First-principles data

3R-molybdenum(IV) telluride (space group R3m) by PBEsol on HSE06 bands with spin–orbit coupling → isotropically averaged hole mobility (T = 300 K) 63.70 cm²/(V s), hole mobility perpendicular to the c axis at room temperature 84.02 cm²/(V s)
rhombohedral AuLiH2 (space group R-3m), uniaxially strained by +3% along [0001] by PBEsol on HSE06 bands with spin–orbit coupling (remark: doubtful) → isotropically averaged hole mobility (T = 300 K) 596.8 cm²/(V s), μh along the stress axis at room temperature 124.4 cm²/(V s), μp (⊥ stress, avg., 300 K) 833.0 cm²/(V s)
tetragonal TiSi2C3 (space group I-4m2), uniaxially strained by +0.75% along [001] by PBEsol on HSE06 bands with spin–orbit coupling (remark: doubtful) → isotropically averaged hole mobility (T = 300 K) 283.6 cm²/(V s), μh along the stress axis at room temperature 361.4 cm²/(V s), μp (⊥ stress, avg., 300 K) 244.7 cm²/(V s)
GaAlN2 (space group P-4m2), +0.8% biaxial strain in the (001) plane by PBEsol on HSE06 bands with spin–orbit coupling (remark: doubtful) → isotropically averaged hole mobility (T = 300 K) 39.97 cm²/(V s), in-plane averaged hole mobility μh (strained plane, T = 300 K) 42.80 cm²/(V s), out-of-plane hole mobility at room temperature (normal to the strain plane) 34.31 cm²/(V s); vs experiment: Al0.5Ga0.5N (alloy, wurtzite, P63mc): hole mobility 2.7 cm²/(V s) (film, 2.2e+17 carriers per cm³, p-type, Mg-doped, on AlN/sapphire template)
TaRuSb (space group F-43m), +2.4% uniaxial strain along [001] by PBEsol on HSE06 bands with spin–orbit coupling → isotropically averaged hole mobility (T = 300 K) 105.5 cm²/(V s), μh along the stress axis at room temperature 121.4 cm²/(V s), μp (⊥ stress, avg., 300 K) 97.62 cm²/(V s)
tetragonal Mg2Rb2PAs (space group P4mm) by PBEsol on HSE06 bands with spin–orbit coupling (remark: doubtful: a label or description may not fit the structure that was computed) → isotropically averaged hole mobility (T = 300 K) 21.15 cm²/(V s)
monoclinic AlB3P4 (space group Cm), biaxially strained by +0.8% in the (010) plane by PBEsol on HSE06 bands with spin–orbit coupling (remark: doubtful) → isotropically averaged hole mobility (T = 300 K) 747.8 cm²/(V s), in-plane averaged hole mobility μh (strained plane, T = 300 K) 333.4 cm²/(V s), out-of-plane hole mobility at room temperature (normal to the strain plane) 1577 cm²/(V s)
tetragonal magnesium germanium nitride (MgGeN2) (space group I-42d), biaxially strained by -1.2% in the (110) plane by PBEsol on HSE06 bands with spin–orbit coupling (remark: doubtful) → isotropically averaged hole mobility (T = 300 K) 61.40 cm²/(V s), in-plane averaged hole mobility μh (strained plane, T = 300 K) 67.13 cm²/(V s)